DFT results

Compound	Space group	Method	Result
ZrTe3 (zirconium tritelluride)	#11	r²SCAN	root-mean-square Fermi velocity 7.35 10⁵ m/s; mean plasma frequency within the layers in r2SCAN 4.68 eV
K3TeO4F	#215	r²SCAN	highest vibration at Γ, without the longitudinal shift 805 cm⁻¹; strongest Raman line between 120 and 400 cm⁻¹ 308 cm⁻¹; scattering efficiency of the strongest Raman line between 120 and 400 cm⁻¹ 45.0 10⁻⁹ per cm and steradian; scattering efficiency of all the Raman lines between 120 and 400 cm⁻¹, longitudinal ones aside 80.8 10⁻⁹ per cm and steradian; share of the strongest Raman line between 120 and 400 cm⁻¹ in the spectrum's area 17 %